Computed values

* ScAl₇N₈ in Cm, substitutional B impurity at the N site, ordered alloy, Wyckoff position 2a, coordinated by 4 Al at an average distance of 1.94 Å: r2SCAN meta-GGA d_min(B–N), q = +6 1.46 Å, magnitude of the B displacement from its lattice site for defect charge +6 2.29 Å, d_min(B–N), q = +5 1.47 Å, magnitude of the B displacement from its lattice site for defect charge +5 2.27 Å, magnitude of the B displacement from its lattice site for defect charge +4 2.20 Å